Calculated properties

Calculations on a ferroelectric Pca2_1 ZrO2(111) film sandwiched between Ru(0001) electrodes under short-circuit conditions (6 cation planes thick, hcp Ru strained to fit the film, abrupt single-domain model, polarization counted from cubic fluorite, with 1/2 H added for each outermost cation at its top interface, polarized away from the top interface, at the interface that the polarization points toward) with r²SCAN+rVV10 (remark: not checked against measurements) yield an interfacial O–Ru contact density (O in the film, Ru in the electrode) of 6.6 per nm², a minimum distance between O in the film and Ru in the electrode of 2.03 angstrom, a mean interfacial bond length between film O and electrode Ru of 2.08 angstrom, an interfacial Zr–Ru contact density (Zr in the film, Ru in the electrode) of 30.6 per nm², a minimum distance between Zr in the film and Ru in the electrode of 2.97 angstrom and a mean interfacial bond length between film Zr and electrode Ru of 3.36 angstrom. With r²SCAN+rVV10, we obtain for a ferroelectric Pca2_1 Hf0.5Zr0.5O2(111) film sandwiched between Ru(0001) electrodes under short-circuit conditions (6 cation planes thick, ordered alloy, hcp Ru strained to fit the film, abrupt single-domain model, polarization counted from cubic fluorite, with Zr in place of all the outermost cations at its top interface, polarized toward the top interface, at the interface that the polarization points toward) (remark: not checked against measurements) an interfacial O–Ru contact density (O in the film, Ru in the electrode) of 6.6 per nm², a minimum distance between O in the film and Ru in the electrode of 2.03 angstrom, a mean interfacial bond length between film O and electrode Ru of 2.09 angstrom, an interfacial Zr–Ru contact density (Zr in the film, Ru in the electrode) of 30.9 per nm², a minimum distance between Zr in the film and Ru in the electrode of 2.97 angstrom and a mean interfacial bond length between film Zr and electrode Ru of 3.36 angstrom.